Computed values

compound; case; theory; result
gaseous FCO; name: fluoroformyl radical; ωB97X-D3(BJ); "Hirshfeld charge on the C atom 0.21 e; Hirshfeld charge on the O atom -0.17 e; Hirshfeld charge on the F atom -0.04 e; Hirshfeld spin population on the C atom 0.62; Hirshfeld spin population on the O atom 0.21; Hirshfeld spin population on the F atom 0.16"
gaseous COS; name: carbonyl sulfide; ωB97X-D3(BJ); "Hirshfeld charge on the C atom 0.18 e; Hirshfeld charge on the O atom -0.14 e; Hirshfeld charge on the S atom -0.04 e"
gaseous CFBrI⁻; singlet, anion of: bromofluoroiodomethyl radical; ωB97X-D3(BJ); "Hirshfeld charge on the C atom -0.16 e; Hirshfeld charge on the F atom -0.12 e; Hirshfeld charge on the Br atom -0.32 e; Hirshfeld charge on the I atom -0.40 e"
gaseous CF2I2⁻; doublet, anion of: difluorodiiodomethane; ωB97X-D3(BJ); "Hirshfeld charge on the C atom 0.01 e; Hirshfeld charge on each F atom -0.11 e; least positive Hirshfeld charge on one I atom -0.41 e; most positive Hirshfeld charge on one I atom -0.40 e; Hirshfeld spin population on the C atom 0.25; Hirshfeld spin population on each F atom 0.01"